{"compound": "Mg3SeS2", "space_group": "#164", "system": "start: r²SCAN, carriers: holes", "method": "G0W0@r2SCAN, with spin-orbit coupling where it matters, averaged at 300 K", "average hole effective mass (G0W0) [m₀]": 0.68}